First-principles data

With r2SCAN+D3(BJ), we obtain for monoclinic TaRe₃S₅Te₃ (No. 6) a mean distance between the Re site and its first-shell neighbors of 2.401 angstrom.